[PBE] NbTe2, atomically thin sheet: E_form = -0.42 eV per atom
[LAK] Ca5OS4 in I4/mmm (remark: doubtful: it includes the strain energy of another functional's geometry): E_form = -2.50 eV per atom